Simulation summary

Formula; System; Method; Remark; Mean adsorption energy per F atom (F taken from gaseous HF minus ½ H2, negative if exothermic) [eV]
a layer of atomic F on the Mo(110) surface; 5.3 F atoms/nm²; RPBE on rescaled rev-vdW-DF2 geometries; the same calculation in rev-vdW-DF2 missed its lab check on pure metals; -1.06
a layer of atomic F on the Al/Sc-terminated Al3Sc(111) surface; 10.3 F atoms/nm²; BEEF-vdW on rescaled rev-vdW-DF2 geometries; "the same calculation in rev-vdW-DF2 missed its lab check on pure metals; metastable, as a structure with a displaced host atom lies lower"; -1.74